PBEsol predicts that a sheet of MoSe2 (uniaxial strain of +1% parallel to the shortest primitive vector, no Poisson relaxation) (remark: without LO-TO splitting) has an ω_max(Γ) of 354 cm^-1.